Computed values

Mn2Ni (Pnma), (010) surface by r2SCAN -> work function Φ 4.44 eV
orthorhombic HfZn3 intermetallic (Imma), (0 1 1) surface by r2SCAN -> work function Φ 4.00 eV
orthorhombic YCoAl4 intermetallic (Cmcm), (1 5 0) surface, spin-restricted by r2SCAN -> work function Φ 3.90 eV
cubic FeNi2Zn intermetallic (Fm-3m), (2 1 0) surface by r2SCAN -> work function Φ 4.35 eV
hexagonal Nb2Fe3Al intermetallic (P6_3/mmc), (10-10) surface by r2SCAN -> work function Φ 4.27 eV
Fe2Co4GaSi (P4/mmm), (112) surface by r2SCAN -> work function Φ 4.73 eV
monoclinic vanadium gallium carbide V8GaC4(2 0 -3) surface (C2/m) by r2SCAN -> work function Φ 4.13 eV
Tb2OI2 (R-3m), (11-23) surface by r²SCAN+rVV10 -> work function Φ 3.21 eV
cubic tantalum ruthenium boride TaRu3B(1 1 0) surface (Pm-3m) by r2SCAN -> work function Φ 4.31 eV
monoclinic cobalt germanide CoGe(1 0 -1) surface (P2_1/c) by r2SCAN -> work function Φ 4.45 eV
monoclinic gallium vanadium oxide GaV4O10(0 0 1) surface (C2/m) by r2SCAN -> work function Φ 5.48 eV
rhombohedral zirconium niobium selenide Zr3NbSe8(0001) surface (R-3m) by r²SCAN+rVV10 -> work function Φ 5.33 eV